First-principles data

We ran r2SCAN on CaMgBe4P4 [P-3m1, No. 164] and found that its net magnetization is 0.00 μB/atom.

We ran r2SCAN on Pb2RhOsO6 [C2/m, No. 12] and found that its ρ is 10.65 g/cm³, its E_compound − E_competing phases is 119 meV atom⁻¹ and its cohesion energy is 4.69 eV per atom.

We ran r2SCAN on Sr15Ni5O24 [Pmmm, No. 47] and found that its formation energy from the elements is -2.41 eV per atom.

When Mn3Zn [P4/nmm, No. 129] is calculated with r2SCAN, the ρ is 6.59 g/cm³, the E_compound − E_competing phases is 3 meV atom⁻¹, the cohesion energy is 2.86 eV per atom and the DOS at the Fermi level is 0.61 per eV per atom.